Computed values

crystal & symmetry & case & functional & remark & result \\
\hline
GaAlNSb & P222₁ & - & optB86b-vdW & - & volume 18.7 Å³ per atom \\
SnSiO4 & Cmmm & (010) surface, 6.4 Å film & PBEsol & - & electron affinity 5.88 eV \\
fcc lanthanum(311) & Fm3̄m & film thickness 10.8 Å & RPBE & doubtful: it includes the strain energy of another functional's geometry & surface energy 0.70 J/m² \\
magnesium cadmium zinc oxide Mg₂CdZn₂O₅ & Cm & neutral Cd self-interstitial, supercell size: 30 atoms & LDA & doubtful: a label or description may not fit the structure that was computed & theoretical widest gap near the Fermi level 0.284 eV; theoretical gap between filled and empty levels 0.267 eV \\
Ga₂AlAsSb₂(100) & Imm2 & film thickness 8.6 Å & WC & - & ionization potential 4.60 eV \\
barium calcium tungstate (Ba₂CaWO₆) & I4/m & neutral Ca vacancy defect, 40-atom host supercell, chemical potentials taken from the elemental phases & r2SCAN & - & defect formation energy 10.08 eV \\
zirconium titanium nitride ZrTiN & Pmn2₁ & neutral Ti-on-Zr antisite defect, 24-atom host supercell, chemical potentials taken from the elemental phases & r2SCAN & - & defect formation energy 0.00 eV \\
cadmium metaarsenate (CdAs₂O₆) & P3̄1m & neutral As vacancy defect, supercell size: 27 atoms & PBEsol & - & net spin moment of the cell 5 μB; largest spin moment on one atom 0.405 μB \\